DFT results

BBeCo (Pna2_1, no. 33) by r²SCAN → volume 7.7 Å^3/atom
Al2BN3 (P2_1, no. 4) by r²SCAN → volume 9.8 Å^3/atom
La5Rh3Se2 (R-3m, no. 166) by r²SCAN → volume 27.1 Å^3/atom
Hf3W2Tc4Zn (P4mm) by r²SCAN → volume 16.4 Å^3/atom